Calculated properties

## ZrCoCu [Cmcm], (021) surface, no spin
r2SCAN results
work function: 3.48 eV

## (01-12) ordered W0.875Mo0.125 surface [R-3m, #166]
PBEsol results
work function: 4.86 eV

## (111) ordered Ni3Ge0.5Si0.5 surface [P4/mmm, #123], spin-restricted
r2SCAN results
work function: 4.72 eV

## TiCrAs2 (titanium chromium arsenide) [P-3m1, #164], (10-12) slab
r2SCAN results
work function: 4.63 eV

## (101) intermetallic Er2FeGa8 surface [P4/mmm, #123]
r2SCAN results
work function: 3.87 eV

## Sc4AgZn3 [R-3m], (12-38) surface
r2SCAN results
work function: 3.52 eV

## Ti2NbSi (titanium niobium silicide) [Cmcm, #63], (001) slab
r2SCAN results
work function: 2.82 eV

## Bi3Te4 [R-3m], (0001) surface
PBEsol results
work function: 4.43 eV

## (0001) hexagonal NbSi2 surface
LDA results
work function: 4.25 eV
observed: NbSi2 (P6222): work function = 4.18 eV (298 K)

## Hg2In2Te (mercury indium telluride) [R-3m, #166], (01-18) slab
r2SCAN+rVV10 results
work function: 4.02 eV

## W2B (tungsten boride) [I4/mcm, #140], (001) slab
r2SCAN results
work function: 5.01 eV

## (101) Ni5SiB surface [P4/mmm, #123]
r2SCAN results
work function: 4.33 eV